Compound  Space group  Method  Result
Sc3CuO  R-3c  r²SCAN+rVV10  ρ_calc 4.51 g/cm³; ΔE vs. competing phases -65 meV per atom; E_coh 5.43 eV/atom; density of states at the Fermi level 0.15 per eV per atom
Zr9W4B  P6_3/mmc  DFT-LDA  ρ_calc 9.87 g/cm³; ΔE vs. competing phases 68 meV per atom; density of states at the Fermi level 0.84 per eV per atom
Cu2MoO5  C2/m  r2SCAN meta-GGA  ρ_calc 4.72 g/cm³; ΔE vs. competing phases 31 meV per atom; E_coh 4.85 eV/atom
Sr8Cr7TeO32  P1  r2SCAN meta-GGA  ρ_calc 4.06 g/cm³; ΔE vs. competing phases 17 meV per atom; E_coh 5.21 eV/atom
Zr8Nb7InC16  P-1  r2SCAN meta-GGA  ρ_calc 7.16 g/cm³; ΔE vs. competing phases 112 meV per atom; E_coh 7.40 eV/atom; density of states at the Fermi level 0.25 per eV per atom
ordered Hg0.75Zn0.25Se  I-42m  r²SCAN+rVV10  ρ_calc 7.51 g/cm³; ΔE vs. competing phases 24 meV per atom; E_coh 2.21 eV/atom
LaHgGa  P6_3mc  r2SCAN meta-GGA  ρ_calc 8.97 g/cm³; ΔE vs. competing phases 14 meV per atom; E_coh 3.10 eV/atom; density of states at the Fermi level 0.07 per eV per atom
LaNiTeO6  C2  r2SCAN meta-GGA  ρ_calc 5.92 g/cm³; ΔE vs. competing phases -38 meV per atom; E_coh 5.03 eV/atom